formula & case & theory & remark & transition-state energy relative to the gas-phase reactant [eV] \\
\hline
the reaction MoCp(CO)2(NO)* → MoCp(CO)(NO)* + CO* on Mo(110) precovered with 1.1 (Cp) per nm² & 1.75 nm² cell & r²SCAN+rVV10//rev-vdW-DF2 & the same calculation in rev-vdW-DF2 missed its lab check on clean surfaces' barriers; the barrier may be too high, as the path starts above the reactants' lowest state & -6.09 \\